formula	symmetry	method	formation energy [eV/atom]
tetragonal Rb2YbNb2O7	I4/mmm	r2SCAN	-2.83
monoclinic Na3Mg2NpO6	C2/m	r2SCAN	-2.64
monoclinic Ca5N2S2	C2/m	r2SCAN	-1.56
K2TaF7	P21/c	r2SCAN	-3.47